{"formula": "LaRuSn", "sg": "#12", "case": "(001) surface plane, 5.0 Å thick film", "xc": "GGA-PBEsol", "WF [eV]": 2.80}
{"formula": "CoNi₂Te₂", "sg": "#72", "case": "(010) surface plane, 10.4 Å thick film", "xc": "DFT-LDA", "remark": "doubtful: it includes the strain energy of another functional's geometry", "surface energy σ [J/m2]": 0.57}